* Ge_1 on Co(0001): RPBE d(ad–Co), shortest, most stable site 2.40 Å, vertical distance above the outermost atom of the clean surface, at the minimum-energy site 1.93 Å, Bader charge q in the most favorable site 0.13 e, absolute Hirshfeld spin moment of the adatom at its most stable site 0.21 Bohr magnetons, E_hcp − E_fcc -0.009 eV